According to r²SCAN+rVV10, an F atom (in C4F6; bonded to C; F-C 1.30 Å; one of 2 alike) of reacted octafluorocyclobutane (split into C4F6 (on Ti) and 2 × F (on Ti)) on bare TiN (100) substrate (surface coverage 0.86 nm⁻²) (remark: other products may be lower) has a vertical offset Δz from the highest non-H atom of the pre-adsorption surface of 4.6 Å.
According to r²SCAN+rVV10, tetragonal (P42/nmc) ZrO2 with Be on 6.25% of the cation sites and compensating vacancies on 3.12% of the O sites (stress-free, one quasi-random Zr30Be2O62 cell) has a ⟨Z*⟩ of Be of 2.01 e, a ⟨Z*⟩ of Zr of 5.34 e and a ⟨Z*⟩ of O of -2.65 e.
According to HSE06 band edges on the r²SCAN+rVV10 line-up, a SrMoO₃/t-BaTiO₃ (P4mm)/SrMoO₃ (001) junction with MoO₂-terminated electrodes at zero bias (short circuit) (film: 17 cation layers, termination: BaO, electrodes: SrMoO₃ (cubic perovskite) strained to the film, model: abrupt single-domain) (remark: this method missed its lab check; carriers spilled into the film in r2SCAN+rVV10, so barriers and fields reflect a pinned band edge, not the interface) has an electron Schottky barrier height with polarization pointing away from the interface of 0.62 eV, a Schottky barrier for electrons Φ_Bn (P toward the contact) of 0.06 eV, a hole barrier Φ_h at the interface with negative bound polarization charge of 2.70 eV and a hole barrier Φ_h at the interface with positive bound polarization charge of 3.26 eV.
According to HSE06-D3(BJ)//r²SCAN+rVV10, the reaction SiH4(g) → SiH3* + H* (dissociative adsorption; SiH3 goes to the C atom and H to the Si atom) at an atom of a step's edge and the lower terrace's nearest (bare C and bare Si) on otherwise H-covered 4H-SiC(0001) with bilayer steps (2.62 nm² cell) (remark: r2SCAN+rVV10 missed its lab check on barriers) has an activation barrier relative to the adsorbed state of 0.11 eV, a relative energy of the transition state (zero = separated reactants) of -0.22 eV, a reverse barrier height E_b,rev of 3.46 eV and an overall activation energy, largest rise from any state to a later one of 0.11 eV.
According to B2GP-PLYP-D3(BJ)//ωB97X-D3(BJ), the gas-phase dissociation SnCl2I2 → SnCl2I + I (remark: not checked against measurements) has a bond dissociation energy (BDE) at 0 K of 2.38 eV.
At the PBEsol level, wurtzite AlN with Mg on 25% of the cation sites and Ge on 25% of the cation sites (stress-free, one quasi-random Al24Mg12Ge12N48 cell) (remark: the same calculation in r2SCAN+rVV10 missed its lab check) shows a piezoelectric coupling coefficient k_t^2 of 5.8 %.
At the ωB97X-D3(BJ) level, gaseous SeMeBr (name: bromo(methyl)selenium) shows a Se–C distance of 1.934 Å, a Se–Br distance of 2.302 Å and an angle Br-Se-C of 97 degrees.
According to r²SCAN+rVV10//rev-vdW-DF2, the reaction chain-C6* → CCCCC* + C* on Ru/Si-terminated CsCl-type RuSi(110) (chain-C6: a chain of bare carbon atoms) (remark: the same calculation in rev-vdW-DF2 missed its lab check; the surface itself rearranges; a much lower path may exist) has an activation energy from the adsorbed reactant of 2.15 eV.
At the optB88-vdW//rev-vdW-DF2 level, a CHOH surface species on NiSi(010) with Ni and Si in the outermost layer (axis lengths b < a < c) (remark: the same calculation in rev-vdW-DF2 missed its lab check) shows a formation energy w.r.t. CH₄(g) + H₂O(g) + H₂(g) of 1.00 eV.
At the PBEsol ΔSCF on r²SCAN+rVV10 geometries level, a surface O atom (bonded to 2 Si of the adsorbate; 1.3 Å above the adsorbate-free surface's top heavy atom) beside reacted Si2H6 (split into HOSi (with O from the slab, on Ir), 4 × H (on Ir) and SiH (on Ir and O)) on Ir(111), with a quarter layer of O in fcc hollows (2×2) (coverage 0.98 per nm²) (remark: its lab check passed, but had no case like this; other products may be lower) shows an O 1s binding energy (referenced to the Fermi level, calibrated to one measured line) of 530.86 eV.
At the LDA level, tetragonal (P42/nmc) ZrO2 with N on 3.12% of the anion sites and F on 3.12% of the anion sites (variable-cell relaxation to zero stress, Zr₃₂O₆₀N₂F₂ supercell) (remark: the same calculation in r2SCAN+rVV10 missed its lab check) shows a mean static dielectric constant at fixed strain of 41.9, a lowest principal clamped static permittivity ε^S of 21.2, an intermediate principal static dielectric constant (strain-clamped) of 50.6 and a maximum principal value of the clamped static dielectric tensor (constant strain) of 54.1.
At the r²SCAN + a Boltzmann size-effect model level, CuAu3 (Pm-3m) (averaged over orientations, single crystal with fully diffuse surfaces) (remark: not checked against measurements; its bulk resistivity comes from a calculation that missed its lab check) shows a line resistivity at 295 K (5 nm CD, aspect ratio 1) of 25.2 μΩ·cm, a line resistivity at 295 K (10 nm CD, aspect ratio 1) of 15.2 μΩ·cm, a line resistivity at 295 K (20 nm CD, aspect ratio 1) of 9.99 μΩ·cm and a line resistivity at 295 K (50 nm CD, aspect ratio 1) of 6.86 μΩ·cm.
According to optB88-vdW//rev-vdW-DF2, the HCOOH adsorbate on the Ru(0001) slab with a pre-existing adlayer of 1.9 Cp rings/nm² (slab cell with a surface area of 1.59 nm²) (remark: the same calculation in rev-vdW-DF2 missed its lab check on clean surfaces) has a ΔE_ads (negative for stable adsorption) of -0.79 eV.
According to r²SCAN, an O atom (bonded to 2 In, 1 Ga and 1 Zn; 3.20 Å from the defect) at interstitial H (charge -1; as a hydroxyl; nearest metals Zn at 2.5 Å, In at 2.7 Å, Ga at 2.9 Å, In at 3.0 Å and In at 3.0 Å) in amorphous InGaZnO4 (cooled at 270 K/ps) (remark: such values missed their lab check; a learned potential made the glass; it may ionize in a larger cell; metals trap two of the electrons, and in HSE06 such forms are almost never as stable as charge +1) has an oxygen-17 quadrupolar coupling C_Q of -1.80 MHz and an electric-field-gradient (EFG) asymmetry η of 0.57.
According to vdW-DF2, HfF₄ adsorbed on the bare (111) facet of Cu (associative (non-dissociative) adsorption at 1.14 nm⁻²) (remark: the same calculation in r2SCAN+rVV10 missed its lab check) has a binding energy to the surface (negative if bound) of -0.31 eV.
According to CCSD(T)//ωB97X-D3(BJ), gaseous GaFI (name: fluoroiodogallium) (remark: not checked against measurements) has a vertical IP of 8.94 eV, an AIE of 8.07 eV and an adiabatic electron affinity E_ea of 3.10 eV.
At the RPBE on rescaled r²SCAN geometries level, a free-standing 0.66 nm thick (100) film of CoSi (P213) (12 atomic layers, both faces Co/Si-terminated and cut 0.87 Å above the next Co/Si layer, with 5.2 O atoms/nm² adsorbed in an ordered layer on the top face, 300 K, current along the less conductive in-plane <100> axis) (remark: not checked against measurements) shows a Sharvin conductance per width G_Sh/W at a Fermi-level offset of -0.2 eV of 2.15 G₀/nm, a Sharvin conductance per width G_Sh/W at a Fermi-level offset of -0.1 eV of 2.30 G₀/nm, a Sharvin conductance per width G_Sh/W at a Fermi-level offset of +0.1 eV of 2.17 G₀/nm and a Sharvin conductance per width G_Sh/W at a Fermi-level offset of +0.2 eV of 2.51 G₀/nm.
According to ωB97M-V//ωB97X-D3(BJ), the gas-phase dissociation c-C4H2F6⁻ (much stretched) → C4H2F5 (SMILES F[C]1CC(F)(F)C1(F)F) + F⁻ (parent molecule: 1,1,2,2,3,3-hexafluorocyclobutane) (remark: not checked against measurements; the ion is at best metastable) has an energy of dissociation at 0 K of 1.44 eV.
According to HISS, a Si dangling bond (backed by three Si, a centre of the Pb family) near the interface of SiO₂ on a Si(001) substrate (model #4) (depth in Si = 1.3 Å, relative to interface 1) (remark: one site in one model; the same calculation in HSE06 failed its lab check) has an E_t − E_v (0/-1), Si of 1.34 eV.
At the r²SCAN level, an O atom (bonded to 3 Ga; 2.67 Å from the defect) at an O vacancy holding two H (charge 0; as two H on metals; the missing O was bonded to 3 Ga; nearest metals Ga at 1.6 Å, Ga at 1.8 Å, Ga at 2.7 Å, Ga at 2.8 Å and Ga at 3.4 Å) in amorphous Ga₂O₃ (a-Ga₂O₃) (remark: not checked against measurements; a learned potential made the glass; with the core hole its sign may differ) shows an initial-state ΔBE(O 1s) vs. the O mean in the defect-free film of -0.11 eV and a ΔE_B(O 1s, initial state) with respect to the same site in the defect-free cell of -0.33 eV.
According to r²SCAN-D4//ωB97X-D3(BJ), the gas-phase dissociative ionization e⁻ + BMe(NEtMe) → B(NEtMe)⁺ + CH3 + 2 e⁻ (remark: not checked against measurements) has a thermochemical onset at 0 K of 10.71 eV.
According to r²SCAN, slip by 1/2[11̄0] on the (001) plane in TiGe₂ (Fddd, no. 70) (interplanar spacing at the slip plane 2.19 Å, lattice parameters b < a < c) has a magnitude of the slip vector of 4.992 Å.
According to r²SCAN+rVV10, a Ga atom (bonded to 3 C, and to O of the surface) of intact adsorbed GaEt3 on α-cristobalite SiO2(101) with 4.9 single silanols per nm² (coverage 0.61 per nm²) has a shortest Ga–C bond length of 1.98 Å, a longest Ga–C bond of 2.00 Å, an adsorbate–surface Ga–O bond length of 2.21 Å and a vertical offset Δz from the highest non-H atom of the pre-adsorption surface of 2.0 Å.
According to PBE0-D3(BJ)/SMD//B3LYP-D4, the oxidative attack of aqueous H₂O₂, together with NH₃, on the Ge–Si bond of the SiGe model cluster Ge(SiH₃)(OH)₂-SiH₃ (stepwise oxidation by 1 molar preassociated etchant with 3 added explicit waters) (remark: this method missed its lab check; ωB97M-V's barriers for Ge and SiGe are far above those from measured etch rates) has an effective activation Gibbs energy at 25 °C (maximum rise above the lowest preceding minimum, reactants included) of 70.8 kJ/mol and a decadic logarithm of the Eyring–Polanyi rate per bond in s⁻¹ at 25 °C with the pre-formed etchant complex at 1 mol dm⁻³ of 0.4.